MoO3 (P6/mmm)
functional: r2SCAN
electron band mass: 0.28 m_e

silver tantalate (R-3c)
functional: r2SCAN
density of states effective mass for electrons: 1.8 m_e
effective density of states in the conduction band at room temperature: 5.9e+19 cm^-3
energy separation between the two lowest conduction bands: 1.14 eV
effective mass (holes): 2.6 m_e
mdh*: 8.0 m_e
hole effective density of states (Nv) at room temperature: 5.7e+20 cm^-3

CuPtAsS₂ (Cmc2₁)
functional: r2SCAN
formation energy from the elements: -0.48 eV/atom

Tl2SrTa2O7 (I4/mmm)
functional: r2SCAN shifted to the HSE06 gap
direct absorption edge (α = 1 μm⁻¹): 4.16 eV
calculated onset energy in excess of the band gap Eg: 1.13 eV
direct absorption edge (α = 10 μm⁻¹): 4.21 eV
direct absorption coefficient at 589 nm: 0.00 per μm
ideal solar cell efficiency η (thickness L = 0.5 μm, direct absorption): 0.0 %

Cu4ZrTe4 (I-42m)
functional: r2SCAN+rVV10
B/G: 2.04
longitudinal sound velocity: 3.91 km/s
transverse acoustic velocity: 2.13 km/s
average elastic wave velocity vm: 2.37 km/s
Debye characteristic temperature: 244 K
minimal lattice thermal conductivity (k_min): 0.54 W/m-K

Sr₂Cu(PO₄)₂ (C2/m)
functional: r2SCAN+U
electric field gradient (EFG) Vzz at strontium nuclei: -5.02 ×10²¹ V/m²
asymmetry parameter of the electric field gradient at Sr: 0.43
magnitude of the Sr quadrupole coupling constant: 37.0 MHz
highest-frequency Sr NQR line: 6.08 MHz
electric field gradient (EFG) Vzz at copper nuclei: -8.74 ×10²¹ V/m²
asymmetry parameter of the electric field gradient at Cu: 0.13

NaMoF6 (C2/m)
functional: r2SCAN+U
electron band mass: 18.00 m_e

C7H4O2ClF (P-1)
functional: r2SCAN+rVV10
bulk modulus: 16 GPa

SrGaAsO (P63mc)
functional: r2SCAN
electric field gradient (EFG) Vzz at strontium nuclei: 8.15 ×10²¹ V/m²
asymmetry parameter of the electric field gradient at Sr: 0.00
magnitude of the Sr quadrupole coupling constant: 60.1 MHz
highest-frequency Sr NQR line: 10.0 MHz
electric field gradient (EFG) Vzz at gallium nuclei: -4.19 ×10²¹ V/m²
asymmetry parameter of the electric field gradient at Ga: 0.00

Hf₅Ru₄Cu (P4/mmm)
functional: r2SCAN
shear elastic modulus: 93.5 GPa
Young's modulus: 241 GPa
Poisson's ratio (μ): 0.29
calculated density: 13.4 g/cm^3
modulus of hydrostatic compression: 189 GPa
A^U: 0.17

Zr₆Os₇Al₁₆ (Fm-3m)
functional: r2SCAN
remark: metallic, and in good metals electrons carry most of the heat
B/G: 2.19
longitudinal sound velocity: 5.77 km/s
transverse acoustic velocity: 3.07 km/s
average elastic wave velocity vm: 3.43 km/s
Debye characteristic temperature: 405 K
minimal lattice thermal conductivity (k_min): 1.0 W/m-K

Sr8SbP4 (C2/m)
functional: r2SCAN+rVV10
single-crystal elastic constant C11: 29.9 GPa
single-crystal elastic constant C12: 12.0 GPa
single-crystal elastic constant C13: 10.4 GPa
single-crystal elastic constant C22: 48.7 GPa
single-crystal elastic constant C23: 18.6 GPa
single-crystal elastic constant C33: 50.3 GPa

Sr₂ScMoO₆ (P2₁/c)
functional: r2SCAN+U
B/G: 1.99
longitudinal sound velocity: 7.12 km/s
transverse acoustic velocity: 3.90 km/s
average elastic wave velocity vm: 4.35 km/s
Debye characteristic temperature: 552 K
minimal lattice thermal conductivity (k_min): 1.5 W/m-K

Ta4RhIr3 (Pmmm)
functional: r2SCAN
occupation n_5d per Ta atom: 3.9
band center ε_5d − EF of occupied Ta states: -2.88 eV
occupation n_4d per Rh atom: 8.2
band center ε_4d − EF of occupied Rh states: -3.12 eV
occupation n_5d per Ir atom: 7.9
band center ε_5d − EF of occupied Ir states: -3.43 eV

CrPSe₂S₂ (C2/m)
functional: r2SCAN+rVV10
B/G: 1.91
longitudinal sound velocity: 3.66 km/s
transverse acoustic velocity: 2.03 km/s
average elastic wave velocity vm: 2.26 km/s
Debye characteristic temperature: 241 K
minimal lattice thermal conductivity (k_min): 0.55 W/m-K

Sc₅O₇ (C2/m)
functional: r2SCAN
average net Bader charge per Sc atom: 1.99 e
average net Bader charge per O atom: -1.42 e